DFT results

BCa₂Ir₆ (space group Fm3̄m, #225) was studied in PBE, where its energy of formation equals -0.21 eV/atom. Within r2SCAN, Pt₃Sc₂Sr (space group P6/mmm, #191) is found to have an energy of formation of -1.01 eV/atom. B1 CSi was studied in PBE, where its energy of formation equals 0.54 eV/atom. When CSi (cubic, beta, F-43m) is measured, the formation enthalpy is -65.3 kJ/mol, or -0.338 eV/atom (298.15 K). Within r2SCAN, LiCaYF6 (space group P3) is found to have an energy of formation of -4.09 eV/atom.